{"compound": "Ti₂WIn", "space_group": "No. 123", "method": "r²SCAN", "resistivity times mean free path along worst axis [×10⁻¹⁶ Ω m²]": 15.1}
{"compound": "La₄IrSe₃", "space_group": "No. 65", "method": "r2SCAN+rVV10", "resistivity times mean free path along worst axis [×10⁻¹⁶ Ω m²]": 30.0}
{"compound": "Sr₆Pd₅", "space_group": "No. 71", "method": "r²SCAN", "resistivity times mean free path along worst axis [×10⁻¹⁶ Ω m²]": 49.5}
{"compound": "LiLaEuS₃", "space_group": "No. 12", "method": "r²SCAN", "resistivity times mean free path along worst axis [×10⁻¹⁶ Ω m²]": 498}
{"compound": "ScNi2IrB", "space_group": "P4/mmm", "method": "r²SCAN", "resistivity times mean free path along worst axis [×10⁻¹⁶ Ω m²]": 16.5}
{"compound": "FeCu3", "space_group": "P-6m2", "method": "r²SCAN", "resistivity times mean free path along worst axis [×10⁻¹⁶ Ω m²]": 10.6, "spin polarisation of current [%]": 56}
{"compound": "In₇Ga₂Sn₂", "space_group": "No. 12", "method": "r²SCAN", "resistivity times mean free path along worst axis [×10⁻¹⁶ Ω m²]": 13.5}
{"compound": "Tl₃Ce₂CrSe₆", "space_group": "No. 12", "method": "r2SCAN+rVV10", "resistivity times mean free path along worst axis [×10⁻¹⁶ Ω m²]": 634, "spin polarisation of current [%]": 100}
{"compound": "Y₃Pd₂Al₄", "space_group": "No. 12", "method": "r²SCAN", "resistivity times mean free path along worst axis [×10⁻¹⁶ Ω m²]": 43.8}
{"compound": "LaRuIn", "space_group": "Pnma", "method": "r²SCAN", "resistivity times mean free path along worst axis [×10⁻¹⁶ Ω m²]": 36.8}
{"compound": "Zr₃Cu₂Al₇", "space_group": "No. 166", "method": "r²SCAN", "resistivity times mean free path along worst axis [×10⁻¹⁶ Ω m²]": 30.7}
{"compound": "Zr5As3S", "space_group": "P63/mcm", "method": "r²SCAN", "resistivity times mean free path along worst axis [×10⁻¹⁶ Ω m²]": 28.1}
{"compound": "Y₂Ta₂C₃", "space_group": "No. 12", "method": "r²SCAN", "resistivity times mean free path along worst axis [×10⁻¹⁶ Ω m²]": 44.9}
{"compound": "Mg₄MoRh₅", "space_group": "No. 123", "method": "r²SCAN", "resistivity times mean free path along worst axis [×10⁻¹⁶ Ω m²]": 20.3}
{"compound": "V₆Cr₅Si", "space_group": "No. 71", "method": "r²SCAN", "resistivity times mean free path along worst axis [×10⁻¹⁶ Ω m²]": 14.8, "spin polarisation of current [%]": -34}
{"compound": "Y₂ScGa₂", "space_group": "No. 127", "method": "r²SCAN", "resistivity times mean free path along worst axis [×10⁻¹⁶ Ω m²]": 47.0}